Computed values

Calculations on Se_Mg in orthorhombic MgVO3 (Cmcm) (1 in 8) with PBEsol+DMFT yield a maximum PM-phase persistent d-shell moment of 1.016 μ_B and an instantaneous d-shell moment (maximum over sites) of 1.617 μ_B.
Calculations on trigonal LiRhS2 (P-3m1) with PBEsol+DMFT yield a maximum PM-phase persistent d-shell moment of 0.000 μ_B and an instantaneous d-shell moment (maximum over sites) of 1.160 μ_B.
With PBEsol+DMFT, we obtain for trigonal VPt4SSe9 (P3m1) a maximum PM-phase persistent d-shell moment of 1.673 μ_B and an instantaneous d-shell moment (maximum over sites) of 2.256 μ_B.
With PBEsol+DMFT, we obtain for monoclinic WVS2Se2 (Pm) a maximum PM-phase persistent d-shell moment of 0.530 μ_B and an instantaneous d-shell moment (maximum over sites) of 1.844 μ_B.
With PBEsol+DMFT, we obtain for NbVW2O10 (C2) a maximum PM-phase persistent d-shell moment of 1.801 μ_B and an instantaneous d-shell moment (maximum over sites) of 2.106 μ_B.
Calculations on a (111)-oriented cubic Cr2Pt6B surface (Fm-3m) (18.4 Å film) with PBEsol+DMFT yield a maximum PM-phase persistent d-shell moment of 4.313 μ_B and an instantaneous d-shell moment (maximum over sites) of 4.406 μ_B.
With PBEsol+DMFT, we obtain for neutral Vac_Fe in trigonal FeCoNi2 (P-3m1) (36-atom cell) a maximum PM-phase persistent d-shell moment of 2.180 μ_B and an instantaneous d-shell moment (maximum over sites) of 2.565 μ_B.
With PBEsol+DMFT, we obtain for Nb_Ge in ZnGeO3 ilmenite (25% Nb) a maximum PM-phase persistent d-shell moment of 0.731 μ_B and an instantaneous d-shell moment (maximum over sites) of 1.481 μ_B.